Sr2ZrHfO6 (P4mm)
functional: DFT (PBEsol)
effective mass of electrons: 0.55 m₀

metatelluric acid (P2_12_12_1), in the unit cell of H2SeO4
functional: rev-vdW-DF2
effective mass of electrons: 0.59 m₀

GaAl2B3N6 (Cm)
functional: PBE+D3(BJ)
effective mass of electrons: 0.58 m₀

AlGaB2N4 (Amm2), +1% uniaxial deformation along [001]
functional: DFT-LDA
effective mass of electrons: 0.48 m₀